{"formula": "hexagonal Ti₅Si₃", "sg": "P6₃/mcm, #193", "case": "Ta(Ti), most favorable crystallographically distinct site, rich conditions limited only by the pure elements or spontaneous vacancies, no other intermetallics or compounds included", "xc": "optB86b-vdW on r2SCAN geometries", "remark": "not checked against measurements", "solution energy of Ta under Ti-rich conditions, relative to bulk Ta [eV]": 0.33, "solution energy of Ta under Si-rich conditions, relative to bulk Ta [eV]": -0.91}
{"formula": "cubic NiAl", "sg": "Pm-3m, #221", "case": "Zr(Ni)", "xc": "optB86b-vdW on r2SCAN geometries", "remark": "not checked against measurements", "E_sol(Zr), μ_Zr = E_bulk(Zr), μ_Ni = E_bulk(Ni) [eV]": 2.81}
{"formula": "excess Ta atom in non-crystalline Ta₅₀Si₂₀N₃₀", "case": "largest-void insertion with ionic relaxation, mean of the per-site values", "xc": "RPBE on r2SCAN geometries", "remark": "not checked against measurements; a learned potential made the glass", "formation energy in the Ta-rich limit (bulk Ta reference) [eV]": 0.09}
{"formula": "excess Sr atom in non-crystalline InGaZnO₄", "case": "in charge state +2, EF = (E_VBM + E_CBM)/2, averaged over the most favourable site per cell", "xc": "PBEsol on r2SCAN geometries", "remark": "not checked against measurements; a learned potential made the glass", "formation energy in the Sr-rich limit (bulk Sr reference) [eV]": -5.82, "solution energy relative to a free Sr atom [eV]": -7.63}
{"formula": "excess Mo atom in non-crystalline SiO₂", "case": "in charge state +3, EF = (E_VBM + E_CBM)/2, averaged over the most favourable site per cell", "xc": "r2SCAN+rVV10 on r2SCAN geometries", "remark": "not checked against measurements; a learned potential made the glass", "formation energy in the Mo-rich limit (bulk Mo reference) [eV]": 7.96, "solution energy relative to a free Mo atom [eV]": 1.97}
{"formula": "excess Mg atom in non-crystalline MgAl₂O₄", "case": "in charge state +2, EF = (E_VBM + E_CBM)/2, averaged over the most favourable site per cell", "xc": "PBEsol on r2SCAN geometries", "remark": "not checked against measurements; a learned potential made the glass", "formation energy in the Mg-rich limit (bulk Mg reference) [eV]": -1.97, "solution energy relative to a free Mg atom [eV]": -3.69}
{"formula": "hydrogenated amorphous carbon (a-C:H) with 36% H (modelled as C96H54)", "case": "one H2O molecule, at one cell's lowest site, centred 2.59 Å from the nearest atom of the undisturbed glass, closest contact H to H 2.25 Å", "xc": "rev-vdW-DF2 on r2SCAN+rVV10 geometries", "remark": "not checked against measurements; the glass is a bond-switching model; for the intact gas, which may also react with the glass", "binding energy of the dissolved species in the host (free gas as zero, negative if bound) [eV]": -0.51}
{"formula": "a-Al₂SiO₅", "case": "one N2 molecule, most stable site in a single supercell, center 2.71 Å from the nearest unperturbed host atom, shortest guest–host distance d(N–Al) = 2.34 Å", "xc": "PBE0-D3(BJ) on r2SCAN+rVV10 geometries", "remark": "not checked against measurements; a learned potential made the glass", "binding energy of the dissolved species in the host (free gas as zero, negative if bound) [eV]": -0.32}
{"formula": "interstitial Sn atom in fluorinated silicate glass (SiOF) containing 7% F", "case": "in charge state +2, EF = (E_VBM + E_CBM)/2, averaged over the most favourable site per cell", "xc": "DFT (r2SCAN)", "remark": "not checked against measurements; the glass is a bond-switching model", "formation energy in the Sn-rich limit (bulk Sn reference) [eV]": 3.09, "solution energy relative to a free Sn atom [eV]": -0.04}
{"formula": "excess Ru atom in non-crystalline GeSe₂", "case": "charge state 0, averaged over the lowest-energy site in each cell", "xc": "HSE06 on r2SCAN geometries", "remark": "not checked against measurements; a learned potential made the glass; the guest binds to a flaw of the glass in some cells", "solution energy relative to a free Ru atom [eV]": -6.00}
{"formula": "orthorhombic TiSi₂", "sg": "Fddd, #70", "case": "Ta(Ti), element-rich limits at μi = μi(pure element) or where a vacancy formation energy reaches zero, other compounds neglected", "xc": "optB86b-vdW on r2SCAN geometries", "remark": "not checked against measurements", "solution energy of Ta under Ti-rich conditions, relative to bulk Ta [eV]": 0.19, "solution energy of Ta under Si-rich conditions, relative to bulk Ta [eV]": -1.46}
{"formula": "Rh", "sg": "Fm-3m", "case": "Ni on Rh's site", "xc": "DFT (r2SCAN)", "remark": "not checked against measurements", "Ni defect formation energy (reference: elemental bulk Ni) [eV]": 0.25}
{"formula": "organosilica glass (SiCOH) with Si:CH3 = 3:2 (model composition Si₂₇C₁₈O₄₅H₅₄)", "case": "one CO2 molecule, most stable site in a single supercell, center 2.54 Å from the nearest unperturbed host atom, shortest guest–host distance d(O–H) = 2.63 Å", "xc": "rev-vdW-DF2 on r2SCAN+rVV10 geometries", "remark": "not checked against measurements; the glass is a bond-switching model", "binding energy of the dissolved species in the host (free gas as zero, negative if bound) [eV]": -0.42}
{"formula": "cubic HfN", "sg": "Fm-3m, #225", "case": "Alᵢ", "xc": "RPBE on r2SCAN geometries", "remark": "not checked against measurements; it pushes an atom of N off its site", "Al defect formation energy (reference: elemental bulk Al) [eV]": 8.59}
{"formula": "zinc interstitial in methylated silica glass (SiCOH) with two methyls per three silicon atoms", "case": "charge state 0, averaged over the lowest-energy site in each cell", "xc": "DD-PBE0 on r2SCAN geometries", "remark": "not checked against measurements; the glass is a bond-switching model", "solution energy relative to a free Zn atom [eV]": 0.13}
{"formula": "amorphous silicon nitride with 20 at.% incorporated H (SiN:H, simulated as Si₄₄N₆₂H₂₆)", "case": "one Ar atom, most stable site in a single supercell, center 2.05 Å from the nearest unperturbed host atom, shortest guest–host distance d(Ar–H) = 2.28 Å", "xc": "r2SCAN on r2SCAN+rVV10 geometries", "remark": "not checked against measurements; the glass is a bond-switching model", "binding energy of the dissolved species in the host (free gas as zero, negative if bound) [eV]": 0.67}
{"formula": "extra Ru atom in borophosphosilicate glass with 3 B and 2 P per 14 Si", "case": "charge state 0, averaged over the lowest-energy site in each cell", "xc": "DD-PBE0 on r2SCAN geometries", "remark": "not checked against measurements; the glass is a bond-switching model", "solution energy relative to a free Ru atom [eV]": -1.07}
{"formula": "interstitial Sr atom in fluorinated silicate glass (SiOF) containing 7% F", "case": "charge state 0, averaged over the lowest-energy site in each cell", "xc": "r2SCAN+rVV10 on r2SCAN geometries", "remark": "not checked against measurements; the glass is a bond-switching model", "formation energy in the Sr-rich limit (bulk Sr reference) [eV]": -0.82, "solution energy relative to a free Sr atom [eV]": -2.79}
{"formula": "tetragonal Mo₂N", "sg": "I4₁/amd, #141", "case": "Cuᵢ", "xc": "DFT (r2SCAN)", "remark": "not checked against measurements; the host's order may not be its lowest; the perfect host can distort, which makes this less sure; a lower, rearranged form of the interstitial may be missing", "Cu defect formation energy (reference: elemental bulk Cu) [eV]": 2.76}
{"formula": "tetragonal CuAl₂", "sg": "I4/mcm, #140", "case": "Au(Al), element-rich limits at μi = μi(pure element) or where a vacancy formation energy reaches zero, other compounds neglected", "xc": "PBEsol on r2SCAN geometries", "remark": "not checked against measurements", "solution energy of Au under Cu-rich conditions, relative to bulk Au [eV]": -0.21, "solution energy of Au under Al-rich conditions, relative to bulk Au [eV]": 0.05}
{"formula": "interstitial Al in PSG, P/Si = 0.125", "case": "in charge state +1, EF = (E_VBM + E_CBM)/2, averaged over the most favourable site per cell", "xc": "DD-PBE0 on r2SCAN geometries", "remark": "not checked against measurements; the glass is a bond-switching model", "solution energy relative to a free Al atom [eV]": -5.67}
{"formula": "excess Ag atom in non-crystalline Ta₃₆Si₁₄N₅₀", "case": "largest-void insertion with ionic relaxation, mean of the per-site values", "xc": "DFT (r2SCAN)", "remark": "not checked against measurements; a learned potential made the glass; the glass settled further at some sites", "formation energy in the Ag-rich limit (bulk Ag reference) [eV]": 1.58}
{"formula": "cubic Ta", "sg": "Im-3m, #229", "case": "Mnᵢ", "xc": "DFT (r2SCAN)", "remark": "not checked against measurements", "Mn defect formation energy (reference: elemental bulk Mn) [eV]": 3.24}
{"formula": "trigonal Ta₂C", "sg": "P-3m1, #164", "case": "Ag(C)", "xc": "RPBE on r2SCAN geometries", "remark": "not checked against measurements", "defect formation energy of dissolved Ag, carbon chemical potential from diamond, Ag from its bulk [eV]": 8.82}